First-principles data

Within r2SCAN+rVV10//rev-vdW-DF2, cleavage of SiH2Cl2* into SiH2Cl* + Cl* on a Mo3Si(110) slab terminated by Si and pre-covered by 3.7 PF3 per nm² (slab cell with a surface area of 1.35 nm²) (remark: the same calculation in rev-vdW-DF2 missed its lab check on clean surfaces' barriers; the layer rearranges into a higher form than its reference, and a lower one may exist; an adsorbed state may be short-lived) is found to have an activation barrier from the adsorbed reactant of 0.49 eV. Within r2SCAN+rVV10//rev-vdW-DF2, the decomposition of H2O* to OH* + H* on the (10-15) surface of ruthenium precovered with ethylbenzene at 1.8 molecules per square nanometer (1.69 nm² cell, PhEt: ethylbenzene) (remark: the same calculation in rev-vdW-DF2 missed its lab check on clean surfaces' barriers) is found to have an activation barrier from the adsorbed reactant of 0.70 eV and a reverse activation barrier from the separately adsorbed products of 1.69 eV. Within r2SCAN+rVV10//rev-vdW-DF2, HfBr4* dissociation to HfBr3* + Br* over Si-terminated HfSi(210) (lattice constants b < c < a) (remark: the same calculation in rev-vdW-DF2 missed its lab check) is found to have an activation barrier from the adsorbed reactant of 0.45 eV and an energy of the transition state relative to the gas-phase reactant of -2.51 eV. the reaction Al(Me-amd)(CH3)* → Al(Me-amd)* + CH3* on Al/Cu-terminated θ-CuAl2(101) (Me-amd: N,N'-dimethylacetamidinate) was studied in optB88-vdW//rev-vdW-DF2 (remark: the same calculation in rev-vdW-DF2 missed its lab check), where its activation barrier from the adsorbed reactant equals 0.74 eV. Within optB88-vdW//rev-vdW-DF2, decomposition of adsorbed CCHCHC to adsorbed CHCHC and adsorbed atomic carbon on Al-terminated Ni2Al3(10-11) (remark: the same calculation in rev-vdW-DF2 missed its lab check) is found to have an activation barrier from the adsorbed reactant of 1.37 eV. Within optB88-vdW//rev-vdW-DF2, (CH3)2NNH2(ads) → N(CH3)2(ads) + NH2(ads) on Cp-precovered Mo(110) (2.3 (Cp) per nm²) (slab cell with a surface area of 1.75 nm²) (remark: the same calculation in rev-vdW-DF2 missed its lab check on clean surfaces' barriers) is found to have an activation barrier from the adsorbed reactant of 0.19 eV. Within rev-vdW-DF2, the reaction Pt(CH3)3(Cp)* → Pt(CH2)(CH3)2(Cp)* + H* on Pt(111) (remark: this method missed its lab check) is found to have an activation barrier from the adsorbed reactant of 0.84 eV and an energy of the transition state relative to the gas-phase reactant of -0.44 eV. Within rev-vdW-DF2, the reaction AlH(CH3)2* → AlH(CH3)* + CH3* on Al/Sc-terminated Al3Sc(111) precovered with 8.6 Cl per nm² (1.16 nm² cell) (remark: this method missed its lab check on clean surfaces' barriers) is found to have an activation barrier from the adsorbed reactant of 1.16 eV. the reaction SiH3N(CH3)2* → N(CH3)2* + SiH3* on Si-terminated CoSi2(111) precovered with 4.0 (Cp) per nm² (slab cell with a surface area of 1.49 nm²) was studied in r2SCAN+rVV10//rev-vdW-DF2 (remark: the same calculation in rev-vdW-DF2 missed its lab check on clean surfaces' barriers; an adsorbed state may be short-lived; the layer has a lower arrangement that the search missed; the barrier may be too high, as the path starts above the reactants' lowest state; the barrier may be too low, as DFT didn't follow the whole path), where its activation barrier from the adsorbed reactant equals 2.31 eV. Within r2SCAN+rVV10//rev-vdW-DF2, Mo(HBr)(NH2)Br* → Mo(NH2)Br* + HBr* on the Mo/N-terminated β-Mo2N(001) surface (remark: the same calculation in rev-vdW-DF2 missed its lab check) is found to have an activation barrier from the adsorbed reactant of 0.15 eV. Al(CH3)2Cl(ad) → Al(CH3)2(ad) + Cl(ad) on Al/Co-terminated CoAl(110) precovered with CO at 6.6 × 10¹⁴ cm⁻² (slab cell with a surface area of 0.91 nm²) was studied in RPBE//rev-vdW-DF2 (remark: the reactant is unbound in this method, so this means little), where its activation barrier from the adsorbed reactant equals 0.80 eV. Within r2SCAN+rVV10//rev-vdW-DF2, SiH2Cl2(ad) → SiH2Cl(ad) + Cl(ad) on Ni/Si-terminated NiSi(111) precovered with PF3 at 2.6 × 10¹⁴ cm⁻² (slab cell with a surface area of 1.16 nm²) (remark: the same calculation in rev-vdW-DF2 missed its lab check on clean surfaces' barriers; the saddle is mainly another motion than the bond's breaking) is found to have an activation barrier from the adsorbed reactant of 0.58 eV, a reverse activation barrier from the separately adsorbed products of 2.22 eV and an energy of the transition state relative to the gas-phase reactant of 0.15 eV. Within optB88-vdW//rev-vdW-DF2, the dissociation of adsorbed AlH(CH3)2F into adsorbed Al(CH3)2F and H on the Al/Ru-terminated RuAl(110) surface (remark: the same calculation in rev-vdW-DF2 missed its lab check; the saddle has no imaginary mode on a rigid slab; the saddle is mainly another motion than the bond's breaking) is found to have an activation barrier from the adsorbed reactant of 0.02 eV. the reaction Si3H8* → SiH3SiH2SiH2* + H* on Si-terminated C54-TiSi2(111) precovered with 3.9 (Cp) per nm² (slab cell with a surface area of 1.82 nm²) was studied in RPBE//rev-vdW-DF2 (remark: it may split as it lands; the layer has a lower arrangement that the search missed; the barrier may be too high, as the path starts above the reactants' lowest state; the barrier may be too low, as DFT didn't follow the whole path; the reactant is unbound in this method, so this means little), where its activation barrier from the adsorbed reactant equals 2.70 eV. Within RPBE//rev-vdW-DF2, the reaction CN* → C* + N* on Al/Cu-terminated η2-CuAl(001) (axes b < c < a) is found to have an activation barrier from the adsorbed reactant of 3.01 eV. the dissociation of adsorbed SiH3OCH3 into adsorbed SiH2OCH3 and adsorbed H on the Si-terminated (021) surface of ZrSi2 (c < a < b setting) was studied in rev-vdW-DF2 (remark: this method missed its lab check), where its activation barrier from the adsorbed reactant equals 0.27 eV and its energy of the transition state relative to the gas-phase reactant equals -0.63 eV.